First-principles data

Formula; Symmetry; System; Method; Result
SnGe3Se2S2; #6; -; PBEsol; mean nearest-neighbour (NN) distance of germanium for a coordination number of 6 2.809 angstrom
HfSi; #194; -; PBE; mean density of states in a window of roughly ±0.2 eV centred on EF 0.330 states/eV per atom
CuTi2; #139; -; r2SCAN; mean atomic volume 15.2 Å3/atom
InAlO3; R3c; Pb substituting for In, 1 in 8; PBEsol; substitution energy E_sub 2.36 eV